Computed values

K4SnO (space group F-43m, #216) was studied in DFT-r2SCAN, where its E_f equals -0.63 eV per atom.

Within DFT-r2SCAN, Ni3IrS8 (space group P-3m1, #164) is found to have an E_f of -0.34 eV per atom.

Within DFT-r2SCAN, Be13C5N2 (space group Amm2, #38) is found to have an E_f of -0.46 eV per atom.

Within DFT-r2SCAN, Mg15O14 (space group P4/mmm, #123) is found to have an E_f of -2.76 eV per atom.

Within r2SCAN+rVV10, CsSc6Te6Se3 (space group P-31m, #162) is found to have an E_f of -1.58 eV per atom.

Within r2SCAN+rVV10, AlGeSbO6 (space group P42nm, #102) is found to have an E_f of -2.24 eV per atom.

Within r2SCAN+rVV10, antimony (Sb) (space group Cmce, #64) (no spin) is found to have an E_f of 0.04 eV per atom. Experimentally, Sb (amorphous, IV explosive) has a formation enthalpy of 2.54 kcal/mol (298 K).

BiMg16Si7O31F (space group Cm) was studied in r2SCAN0, where its E_f equals -2.95 eV per atom.